First-principles data

Pb2TiHfO6 (Pmm2, no. 25) (-3% (001) biaxial strain) was studied in r2SCAN0, where its theoretical electronic band gap equals 4.45 eV.